We ran PW91 on GeSc2Se2Te2 [Imm2] (remark: doubtful: it includes the strain energy of another functional's geometry) and found that its formation energy per atom is -1.00 eV per atom.
We ran DFT (LDA) on BiSb7Te12 [R3m] and found that its formation energy per atom is -0.14 eV per atom.
We ran rVV10 on orthorhombic MgSnGe$_4$O$_6$ [Pmm2] and found that its formation energy per atom is -1.46 eV per atom.
We ran DFT-PBEsol on TaNbSb2 [Imm2] and found that its formation energy per atom is -0.11 eV per atom.